Computed values

[r2SCAN-L] Li2BF5 in I4_1/amd, #141, neutral B vacancy, 32-atom simulation cell, with respect to the elemental phases (remark: doubtful: it includes the strain energy of another functional's geometry): ΔEf = 13.32 eV
[hybrid DFT (HSE06)] ZrTiAs2 (zirconium titanium arsenide) in P-3m1, #164 (remark: doubtful: it includes the strain energy of another functional's geometry): E_form = -1.19 eV atom⁻¹